First-principles data

Compound, Space group, Case, Method, Remark, Result, experiment
triclinic Ba₈Ca₇CdMo₈F₅₆, P1, -, r2SCAN+U, -, B0 51 GPa, -
tetragonal Y₄Ni₃Bi₈, P4̄m2, -, r2SCAN+rVV10, -, formation enthalpy -0.57 eV per atom, -
Pb7In16SnO40, Fmm2, -, DFT-r2SCAN, -, net magnetic moment μ 0.00 μB/atom, -
cubic Sc₆Ru₇Al₁₆(331) surface, Fm3̄m, -, r2SCAN+rVV10, -, surface energy 2.04 J/m^2, -
monoclinic AgZnB₄C₁₆N₁₆, C2/m, -, r2SCAN+rVV10, -, density 1.81 g/cm^3; energy relative to competing phases 639 meV atom⁻¹; cohesive energy 5.74 eV per atom, -
hexagonal PaPt₃, P6₃/mmc, -, DFT-r2SCAN, -, shear modulus 62 GPa; E 169 GPa, -
rhombohedral Sc₃AlO₆, R3̄, -, TASK, -, calculated Eg^dir − Eg (TASK) 0.07 eV, -
Cr2B, I4/mcm, "(111) surface, no spin", DFT-r2SCAN, -, work function Φ 4.40 eV, Cr2B (phase not stated): work function 2.58 eV (298 K)
orthorhombic CaZrO3, Pnma, -, DD-RSH-CAM, -, calculated fundamental gap at the DD-RSH-CAM level 6.98 eV, -
orthorhombic Na₄P₂Se₆, Cmce, -, r2SCAN+rVV10, -, net magnetic moment μ 0.00 μB/atom, -
CoGaAl, Pmmm, -, DFT-r2SCAN, -, shear modulus 78 GPa; E 196 GPa, -
monoclinic Ba₈Au₅, C2/m, -, DFT-r2SCAN, the magnetic order is undecided, net magnetic moment μ 0.02 μB/atom, -